DFT results

formula; symmetry; case; theory; remark; result
FeNiAl2(001) slab; P4/mmm, No. 123; top layer half a plane of Al, then FeNi; DFT (r2SCAN); -; tensile surface stress averaged over directions 2.8 N/m
Zr(PO4)F; C2/c, No. 15; Al_Zr center, at the allowed chemical potentials that minimize its formation energy; r2SCAN with HSE06 band edges; further charges may be stable; formation energy with Fermi level in mid gap 0.67 eV
GeSiS4; I-4, No. 82; Sb_Ge center; hybrid DFT (HSE06); -; "transition level above valence band (+1/0) 1.94 eV; transition level below conduction band (+1/0) 1.64 eV; transition level above valence band (0/-1) 2.15 eV; transition level below conduction band (0/-1) 1.43 eV"
GdPtP; P-6m2, No. 187; neutral V_Gd center, gadolinium chemical potential at its upper limit; DFT (r2SCAN); -; "unrelaxed formation energy 4.70 eV; change of net moment -8.1 μB"
BaSbO(BO3); Pnma, No. 62; N_O center, Wyckoff 8d, x = 0.21, y = 0.51, z = 0.39; DD-RSH-CAM; -; "transition level above valence band (+1/0) 1.90 eV; transition level below conduction band (+1/0) 4.19 eV; transition level above valence band (0/-1) 2.33 eV; transition level below conduction band (0/-1) 3.76 eV"
monoclinic Ga2O3; -; C_O-Ca_Ga complex; hybrid DFT (HSE06); "the host may rearrange around C_O–Ca_Ga(+3); C_O–Ca_Ga(+3) may not be converged"; "metastable transition level above valence band (+3/+2) 2.54 eV; metastable transition level below conduction band (+3/+2) 1.64 eV"
C-type Lu2O3; -; -; DFT (r2SCAN); -; nearest neighbours (Lu–O) 2.19 Å
La4Cu6MnS10; P-1; (001) surface, ending in half a plane of S over Cu; DFT (r2SCAN); -; surface energy 0.7 J/m²